With RPBE//r2SCAN+rVV10, we obtain for initially bare a-HfO2 with 0.8 HBr adsorbed per nm² (1.20 nm² cell) (remark: one patch of a glass that a learned potential made) a modification-induced vacuum level shift, measured against the potential deep inside the slab of 0.14 eV.
Calculations on an O atom (neighbours Ga at 1.79 Å (which has 4 O), In at 2.09 Å (5 O), In at 2.21 Å (4 O); 2.82 Å from the defect) at an O vacancy (charge 0; the missing O was bonded to 1 In, 1 Ga and 1 Zn; nearest metals In at 1.5 Å, Zn at 1.7 Å, Ga at 2.7 Å, Zn at 2.9 Å and Zn at 3.5 Å) in low-density a-InGaZnO4 (ρ = 4.75 g/cm³) (1 eV broadening, energy scale calibrated to ZnO's measured peak) with LAK with a full core hole on r2SCAN geometries (remark: such values missed their lab check; a learned potential made the glass; includes a lasting rearrangement of the glass) yield an onset energy of the oxygen K-edge NEXAFS spectrum at the 0.25 Mb level of 531.27 eV, an absorption-weighted mean photon energy ⟨E⟩ at the O K edge from 528 to 548 eV of 538.36 eV, a location of the 1st of 3 maxima in the O K-edge absorption cross-section of 533.3 eV, an E_peak (O K-edge XAS, 2nd of 3 peaks) of 535.0 eV and an O K-edge absorption peak energy (3rd of 3 peaks) of 541.8 eV.
Calculations on the reaction NH2* + aniline → NHPh* + NH3 (surface group's replacement) on AlN(10-10) surface with one NH2 bonded to each topmost Al atom and one H to each topmost N atom (0.93 nm² cell) with HSE06-D3(BJ)//r2SCAN+rVV10 (remark: not checked against measurements; includes a rearrangement after desorption) yield an E_des of the gas-phase product of -1.12 eV.
Calculations on an S atom (in SH; bonded to H, and to Zr of the surface) of reacted H2S (split into SH (on Zr) and H (on O)) on bare, unpassivated (-111) surface of the monoclinic polymorph of ZrO2 (coverage 0.75 per nm²) with r2SCAN on r2SCAN+rVV10 geometries (remark: other products may be lower) yield a Bader atomic charge q(S) in the electronic ground state of -0.58 e, a Bader charge on S in the core-hole state, including the charge of the hole of -0.34 e and a screening electrons gained by the adsorbate with the core hole (Bader count, which overstates charge transfer) of 0.31.
With LAK on r2SCAN geometries, we obtain for an O atom (bonded to 2 In and 1 Zn; 2.96 Å from the defect) at interstitial H (charge -1; as H on metal; nearest metals In at 1.8 Å, Zn at 2.3 Å, Zn at 2.6 Å, Zn at 2.7 Å and In at 3.2 Å) in a-In-Zn-O (cation ratio In:Zn = 1:1) (remark: such values missed their lab check; a learned potential made the glass; usually not the lowest form at this charge) a ¹⁷O quadrupolar coupling constant C_Q of 2.31 MHz.
With hybrid DFT (HSE06), we obtain for oxygen interstitial (O_i) in amorphous In-Ga oxide with In:Ga = 1:1 (at a site where it rests at charge 0 as a peroxide ion, with O bonded to Ga at 1.93 Å, Ga at 1.94 Å, and O bonded to Ga at 1.98 Å, In at 2.15 Å) (remark: a learned potential made the glass; not checked against measurements, and a related check on crystals missed; one site in one model; includes a lasting rearrangement of the glass) an E(0/2-) - E_VBM of 1.47 eV.
With harmonic transition-state theory on RPBE//rev-vdW-DF2, we obtain for the reaction Ir(MeCp)(cod)* → Ir(cyclo[CCH2CH2CHCHCH2CH2CH])(MeCp)* + H* on Ir(111) precovered with 1.2 (MeCp) per nm² (1.61 nm² cell, cod: 1,5-cyclooctadiene) (remark: the barrier may be too high, as the path starts above the reactants' lowest state; any barrier to entering the layer is left out; may be too fast, as any rise to the separated fragments isn't counted) a log10(reaction probability per collision from the gas) at 300 °C, site blocking by the layer ignored of -30.4.
Calculations on hydrogen diffusion toward the stepped Mo(321) surface from below (the most weakly bound atom of an adsorbed layer of 14.4 H atoms/nm² (8 per cell), with the others left on the surface, from its most stable site 2.15 to 4.3 Å deep to that up to 2.15 Å deep, no tunneling) with rev-vdW-DF2 + harmonic transition-state theory (remark: not checked against measurements) yield a log₁₀(k/s⁻¹) at 200 °C of 10.5, a log₁₀(k/s⁻¹) at 300 °C of 11.0 and a log₁₀(k/s⁻¹) at 400 °C of 11.4.
With PBEsol + Boltzmann transport with a constant mean free path, we obtain for ScPdSi (space group Pnma, #62) (r2SCAN structure, axes b < a < c) (remark: not checked against measurements) a three-axis average of the transverse orbital MR at a field-mean free path product of 100 T nm of 1.8 %, a three-axis average of the transverse orbital MR at a field-mean free path product of 1000 T nm of 48 %, a longitudinal Lorentz-force magnetoresistance Δρ/ρ_0 (three-axis mean, B × mean free path = 100 T nm) of 0.95 % and a longitudinal Lorentz-force magnetoresistance Δρ/ρ_0 (three-axis mean, B × mean free path = 1000 T nm) of 24 %.
With B2GP-PLYP-D3(BJ)//ωB97X-D3(BJ), we obtain for the ionizing electron–ReO(NH2) collision producing ReO + NH2⁺ + 2e in the gas phase (remark: not checked against measurements; a ground state's spin is unsure; lacks the spin-orbit correction) a thermochemical threshold at 0 K of 15.36 eV.
With DFT (r2SCAN), we obtain for a defect pair of F at an interstitial site and a substitutional Au atom (F_i–Au_Si) in diamond cubic silicon (charge +1, Cs but nearly C3v symmetry, atom: the defect's F, with 1 Si as neighbours) (remark: further local modes may be missing) an ω_E (stiffest axis, all other atoms clamped) of 662 cm^-1, an Einstein wavenumber along the intermediate principal axis (all other atoms fixed) of 108 cm^-1 and an Einstein wavenumber along the softest principal axis (all other atoms fixed) of 99 cm^-1.
Calculations on BN (boron nitride) (space group F-43m, #216) (in shear on (111) along [11-2], other stresses relaxed) with HSE06 on r2SCAN geometries (remark: the same calculation in r2SCAN missed its lab check) yield a theoretical strength in shear τ_th (estimated at the strain of the r²SCAN stress peak) of 72.7 GPa.
With r2SCAN-D4//ωB97X-D3(BJ), we obtain for ZrCl(NH2) → Zr(NH2) + Cl (gas phase) (remark: not checked against measurements; a ground state's spin is unsure) a BDE at 0 K of 5.41 eV.
Calculations on tellurium-doped HfO2 in the polar Pca2_1 phase, Te on 3.12% of cation sites (stress-free, one quasi-random Hf31TeO64 cell, lowest unconstrained path found for polarization reversal in 32 formula units) with HSE06 on r2SCAN+rVV10 geometries (remark: not checked against measurements) yield a switching barrier E_b of 74.0 meV per formula unit.
With transition-state theory on r2SCAN+rVV10, we obtain for the reaction O-H* + MoO2Cl2 → O-MoO2Cl* + HCl at a full inhibitor layer of ethanethiol (bound by EtSH + OH* → C2H5S* + H2O; 4.5 per nm²), less one molecule per cell, on a-Al2O3 (7.2 OH/nm²) (1.11 nm² cell, gas at 10 Pa) (remark: not checked against measurements; one patch of a glass that a learned potential made; the slab has a lower form; with estimated vibrations) a base-10 logarithm of the per-site net rate in s⁻¹ at 250 °C, assuming no competing reactions of 4.1, a base-10 logarithm of the per-site net rate in s⁻¹ at 400 °C, assuming no competing reactions of 3.4 and a base-10 logarithm of the per-site net rate in s⁻¹ at 550 °C, assuming no competing reactions of 2.6.
With PBE0-D3(BJ)/SMD//B3LYP-D4, we obtain for the aqueous oxidation of the Ge-Ge bond of GeH2(GeH3)-GeH3 (a cluster model of germanium) by H2O2 with HCl (3 further explicit waters, etchant at 1 mol/L, its parts already together, one-step oxidation) (remark: this method missed its lab check; the change with temperature is unreliable; ωB97M-V's barriers for Ge and SiGe are far above those from measured etch rates) a per-bond log10 TST rate (rate in s⁻¹) for 1 M preassociated etchant at T = 80 °C of -8.9.
Calculations on hexagonal dinickel phosphide (r2SCAN structure) with LAK + Boltzmann transport with a constant relaxation time (remark: the same calculation in r2SCAN missed its lab check on Hall coefficients for a constant mean free path; a component's sign depends on the scattering that is assumed) yield a 295 K ordinary Hall coeff. (low field, B along a, − for electrons, + for holes) of 1.76 ×10⁻¹⁰ m³/C, a low-field ordinary Hall coefficient R_H at 295 K for B ∥ c of -0.290 ×10⁻¹⁰ m³/C and an ordinary Hall effect (OHE) coefficient averaged over orientations at 295 K (weak field, negative for electrons) of 1.07 ×10⁻¹⁰ m³/C.
With DFT (r2SCAN), we obtain for N hopping between interstitial positions in monoclinic gallium oxide (path: the lowest for long-range travel along one line, charge +3) (remark: a rival form or path lies close; it may have changed its form; not checked against measurements) a migration barrier E_m (ε_biaxial = +2%, (001) plane) of 0.541 eV.
With DFT-PBEsol, we obtain for the step along [1-210] (that of faces tilted towards (10-10)) on the (10-11) surface of Ru (space group P63/mmc) (unreconstructed, terrace ending in a close pair of planes, one layer high, from the vicinal (30-32) surface with terraces 13.4 Å wide, second lowest-energy edge termination in PBEsol, whose least coordinated atom is Ru with 6 neighbours, for the Ru atom with 10 neighbours within 3.15 Å) an outward relaxation perpendicular to the vicinal surface relative to the bulk-terminated position of 0.02 angstrom, an average bond length change relative to bulk of -0.5 % and an ε_d − E_F (occupied states only) of -2.97 eV.
With BEEF-vdW on rev-vdW-DF2 geometries, we obtain for an ordered monolayer of the thiol C6H6S (R-SH → RS* + ½ H2, R = phenyl) on pristine (111) facet of Pt (4.28 molecules per nm², 2 per cell) (remark: this kind of calculation missed its lab check; such changes were mostly too negative) a coating-induced work function change of -2.05 eV.
Calculations on a Sb-on-Mo substitution (Sb_Mo) in 2H-molybdenum diselenide (space group P63/mmc, #194) with hybrid DFT (HSE06) (remark: this method missed its lab check on levels) yield a zero-phonon line (ZPL) for electron capture at q = 0 of 0.94 eV, a Franck–Condon relaxation energy on electron trapping by the 0 charge state of 0.05 eV, a peak photon energy emitted if electron capture by the 0 charge state is radiative of 0.89 eV and an emission FWHM at 300 K for electron capture in charge state 0 of 0.12 eV.
With r2SCAN+rVV10, we obtain for a free-standing (0001) film of 2 cation layers cut from wurtzite (P63mc) GaN (2×2 cell, with 3 × (OH⁻ added on the positive face and H⁺ added on the negative face) per 35 Å² cell) (remark: not checked against measurements) an average Bader charge on the cations of cation plane 1, counting from the surface with positive polarization charge of 1.69 e and an average Bader charge on the cations of cation plane 2, counting from the surface with positive polarization charge of 1.63 e.
With LC-ωPBE-D3(BJ)/SMD//B3LYP-D4 with no outer waters, we obtain for the aqueous conversion of [Sb(C2H4NO2)(OH)2(H2O)] (roughly square pyramidal, singlet, ligand bound by 1 amine N and 1 carboxyl O) to [Sb(C2H5NO2)(OH)3] (seesaw, singlet, ligand bound by 1 carboxyl O, protonated at amine N) (balanced by liquid water; ligand, in any protonation state: glycinate) (remark: not checked against measurements) a standard Gibbs energy difference (products − reactants) at 25 °C of -5.8 kJ/mol.
With r2SCAN+rVV10 on rescaled rev-vdW-DF2 geometries, we obtain for the (112) slab of tetragonal WSi2 with one Ga atom substituted at the W site 3.1 Å below its Si-terminated surface (remark: the same calculation in rev-vdW-DF2 missed its lab check on pure metals) a reaction energy of Ga-for-W substitution by GaH3 gas, with 3/2 H2(g) and solid W as by-products of 1.47 eV and a segregation energy relative to the equivalent site 5.1 Å below the surface (negative if this site is favored) of -0.48 eV.
With ωB97M-V without VV10//ωB97X-D3(BJ), we obtain for gaseous NHEt (name: ethylaminyl radical) a dipole moment μ of 1.91 D.
With r2SCAN+rVV10//rev-vdW-DF2, we obtain for bond scission in SiH2Cl* yielding SiH2* + Cl* on Si-terminated HfSi(210) (axes chosen so that b < c < a) (remark: not checked against measurements) a reaction energy E_rxn, non-interacting separate adsorbates of -0.45 eV.
Calculations on rock salt Al0.67Sc0.33N with La on 8.33% of the cation sites (stress-free, one quasi-random Al28Sc16La4N48 cell) with r2SCAN+rVV10 yield a cell volume normalized per cation site of 21.14 Å3.
Calculations on a N-on-O substitution (N_O) in cuprite cuprous oxide (in its lowest form at each charge) with DFT (r2SCAN) (remark: the supercell may bias an open shell's anisotropy; not checked against measurements) yield a lowest diagonal component of the elastic dipole tensor in its principal axes, for charge state +1 and a Fermi level at the valence band edge (positive if it swells the crystal) of -2.0 eV, an intermediate principal double-force moment of the defect (elastic dipole, positive = expansive), charge +1, Fermi level at the top of the valence band of -1.8 eV and a P_max(q = +1, E_F = E_VBM), largest eigenvalue of the elastic dipole tensor (positive = expansion) of 0.5 eV.
Calculations on a vacancy of O next to a vacancy of Sc in cubic Sc2O3 (space group Ia-3) (charge -1, on the Sc site with 6 O at 2.08 to 2.16 Å) with DFT (r2SCAN) (remark: such values missed their lab check) yield an initial-state chemical shift of the oxygen 1s binding energy for one atom 3.4 Å from the centre of the defect, referenced to the perfect lattice of 0.06 eV and an initial-state chemical shift of the oxygen 1s binding energy for one atom 3.5 Å from the centre of the defect, referenced to the perfect lattice of 0.20 eV.
Calculations on the electron-induced loss of a singly charged chlorine cation from gas-phase MoCl(CO)2 leaving neutral Mo(CO)2 and 2 free electrons with r2SCAN-D4//ωB97X-D3(BJ) (remark: not checked against measurements; a ground state's spin is unsure) yield a thermochemical threshold at 0 K of 17.34 eV.
With B2GP-PLYP-D3(BJ)//ωB97X-D3(BJ), we obtain for the gas-phase dissociative electron attachment e⁻ + HfCl3(OtBu) → HfCl2(OtBu) + Cl⁻ (remark: not checked against measurements) a thermochemical threshold at 0 K of 1.84 eV.
Calculations on *HCHO → *CH2 + *O over Ni(111) with optB88-vdW//rev-vdW-DF2 (remark: not checked against measurements) yield a reaction energy E_rxn, non-interacting separate adsorbates of -0.46 eV.